Simulation summary

crystal  space group  method  bulk modulus [GPa]
MgSrTe2  R-3m, #166  r²SCAN  41
Ag2Lu3Zn2  I4/mmm, #139  r²SCAN  80
ordered FeAs0.25P0.75  Pm, #6  r²SCAN  141
CuNiPt2  R-3m, #166  r²SCAN  219